Simulation summary

Within r2SCAN on HSE06 geometries, beryllium at the boron position neighboring aluminum at the boron position in h-BN [P6₃/mmc, hexagonal] (at the measured lattice, charge +1, spin 1, about C1 symmetry, nucleus: B with 3 N at 1.42 to 1.44 Å, 1.42 Å from the atom with the most spin) is found to have an e²qQ/h for ¹¹B of 3.89 MHz and a Voronoi spin population of the atom of -0.005 electrons.
Boron at the gallium position neighboring aluminum at the gallium position in wurtzite GaN [P6₃mc, hexagonal] (charge +1, spin 1/2, about Cs symmetry, nucleus: B with 3 N at 1.53 Å, part of the defect, 2.77 Å from the atom with the most spin) was studied in HSE06 hybrid DFT, where its e²qQ/h for ¹¹B equals 3.68 MHz, its η equals 0.00, its Voronoi spin population of the atom equals 0.000 electrons and its atomic p spin population ρ_p (PAW sphere) equals -0.005 electrons.
Within r2SCAN on HSE06 geometries, fluorine at an interstitial site neighboring boron at the silicon position in zinc blende Si₀.₅Ge₀.₅ (an ordered alloy, charge -1, spin 1/2, about C3v symmetry, nucleus: B with 1 F at 1.43 Å and 3 Ge at 2.14 Å, part of the defect, 3.63 Å from the atom with the most spin) (remark: this charge is never the stable one; probably depends on the cell's size) is found to have an e²qQ/h for ¹¹B of 0.97 MHz and a Voronoi spin population of the atom of 0.008 electrons.
B on Mg's site next to F on O's site in MgO [Fm-3m] (charge -1, spin 1/2, about Cs symmetry, nucleus: B with 1 O at 1.41 Å and 3 Mg at 2.25 to 2.50 Å, part of the defect and with the most spin) was studied in HSE06 hybrid DFT, where its e²qQ/h for ¹¹B equals 4.12 MHz, its η equals 0.24, its Voronoi spin population of the atom equals 0.641 electrons, its local s-channel spin population (PAW-sphere projection) equals 0.056 electrons and its atomic p spin population ρ_p (PAW sphere) equals 0.310 electrons.
Within HSE06 hybrid DFT, a substitutional sulfur impurity neighboring a substitutional boron impurity in diamond-cubic Ge (at the measured lattice, charge 0, spin 1/2, about Cs symmetry, nucleus: B with 1 S at 2.01 Å and 3 Ge at 2.13 to 2.18 Å, part of the defect, 4.16 Å from the atom with the most spin) is found to have an e²qQ/h for ¹¹B of 1.13 MHz, a η of 0.10, a Voronoi spin population of the atom of 0.013 electrons and an atomic p spin population ρ_p (PAW sphere) of 0.004 electrons.